{"compound": "CuGe2RhSr", "space_group": "I-4m2", "method": "r2SCAN meta-GGA", "quadrupole coupling size (Ge) [MHz]": 38.5, "highest NQR line (Ge) [MHz]": 6.17}
{"compound": "MnSc2SnO6", "space_group": "R3", "method": "r2SCAN+U shifted to the HSE06 gap", "onset of direct absorption at 1 per μm [eV]": 4.30, "calculated onset above band gap [eV]": 0.68, "onset of direct absorption at 10 per μm [eV]": 4.65, "direct absorption at 589 nm [per μm]": 0.00, "efficiency of an ideal solar cell 0.5 μm thick by direct absorption [%]": 0.1}
{"compound": "BBaFO3Zn", "space_group": "P-6", "method": "r2SCAN meta-GGA", "electrons per atom (filled shells, O 2p)": 5.2, "band centre from the valence band top (filled shells, O 2p) [eV]": -2.62, "electrons per atom (filled shells, F 2p)": 5.8, "band centre from the valence band top (filled shells, F 2p) [eV]": -3.44}
{"compound": "Sr2TiO4", "space_group": "P21/c", "method": "r2SCAN shifted to the HSE06 gap", "refractive index at 589 nm (at 4° from c)": 1.87, "refractive index at 589 nm (nearly perpendicular to the bc plane)": 1.90, "refractive index at 589 nm (along b)": 1.92}
{"compound": "Cu2In2O5", "space_group": "Pna21", "method": "HSE06 hybrid DFT", "calculated band gap [eV]": 2.5}
{"compound": "BaSnGe", "space_group": "P63/mmc", "method": "r2SCAN meta-GGA", "absorption of a small sphere in water (400 to 700 nm) [μm²/μm³]": 11, "absorption of a small sphere in water (700 to 1350 nm) [μm²/μm³]": 3.3}
{"compound": "Ba3Sb4Zn2", "space_group": "C2/m", "method": "r2SCAN+rVV10", "plasma frequency [eV]": 1.01, "rms Fermi velocity [×10⁵ m/s]": 2.06, "resistivity times mean free path [×10⁻¹⁶ Ω m²]": 106, "lowest plasma frequency [eV]": 0.68, "highest plasma frequency [eV]": 1.28, "resistivity times mean free path along best axis [×10⁻¹⁶ Ω m²]": 70.3}
{"compound": "CsHfS3", "space_group": "C2/c", "method": "r2SCAN+rVV10", "nearest neighbours (S–S) [Å]": 2.11, "nearest neighbours (Hf–S) [Å]": 2.41, "nearest neighbours (Cs–S) [Å]": 3.34}